Simulation summary

According to Boltzmann transport at a constant relaxation time (r2SCAN's bands fitted to HSE06's, with spin-orbit coupling), K$_{2}$BiVO$_{6}$ in Pnma, no. 62 (temperature: 900, bands: hse06, doping: 19) has a thermopower at n = 10¹⁹ cm⁻³ and T = 900 K within the constant scattering time approximation of -513 uV/K, a conductivity effective mass m*$_{c}$ for 10¹⁹ cm⁻³ n-type doping at 900 K of 1.42 m_0, a Fermi surface complexity factor at an electron concentration of 10¹⁹ cm⁻³ and 900 K of 1.4, a peak thermoelectric power factor (PF) for electrons at 900 K with a constant relaxation time of 10 fs of 28.5 μW/(cm K²), a maximum n-type power factor along the best axis at 900 K (τ = 10 fs) of 85.4 μW/(cm K²) and an n-type PF_best/PF_worst at 900 K and the optimal doping for the best axis of 293.2.
At the hybrid DFT (HSE06) level, Tl$_{12}$GeO$_{4}$(TeO$_{3}$)$_{4}$ in I-43m, no. 217 shows a calculated min. direct gap of 2.68 eV, a calculated fundamental gap including spin–orbit effects of 2.54 eV, a crystallographic density D$_{x}$ of 7.42 g/cm³ and an E$_{hull}$ (compound itself excluded from the hull) of 117 meV/atom.
According to AMSET without the carriers' screening of phonons (r2SCAN's bands fitted to HSE06's, with spin-orbit coupling), Lu$_{4}$C$_{3}$ in I-43d, no. 220 (temperature: 600, bands: hse06, carriers: electrons, doping: 19) has an AMSET electron drift mobility at T = 600 K of 39 cm2/V·s, a μ$_{e}$ (AMSET, 600 K, second-best axis) of 39 cm2/V·s, a relative contribution of polar optical phonons to electron scattering in the pure crystal at 600 K of 93 %, a Fröhlich scattering rate for electrons in the pristine material at 600 K of 102.3 per ps, an electron drift mobility μ computed using AMSET at a carrier density of 10¹⁹ cm⁻³ and 600 K of 36 cm2/V·s and an electron conductivity σ$_{n}$ at 600 K (10¹⁹ electrons/cm³, AMSET) of 58 S/cm.
According to DFT (PBEsol), In8GeO8 in Fm-3m has a crystallographic density D$_{x}$ of 6.44 g/cm³, an E$_{hull}$ (compound itself excluded from the hull) of 152 meV/atom and a D(E$_{F}$) of 0.48 per eV per atom.
According to DFT (r2SCAN), SmRhS$_{3}$ in Pnma, no. 62 has an enthalpy of formation of -1.50 eV/atom.
According to hybrid DFT (HSE06), AlSbO$_{4}$ in Cmmm, no. 65 has a net magnetization of 0.00 μ_B/atom.
At the DFT (r2SCAN) level, the (01-11) surface of CaTiSiF$_{2}$ in P3m1, no. 156 (remark: perhaps lowered by a distortion) shows an E$_{surf}$ of 0.52 J m⁻².
According to DFT (r2SCAN), TiV$_{4}$GeB$_{2}$ in I4/mcm, no. 140 has an enthalpy of formation of -0.59 eV/atom.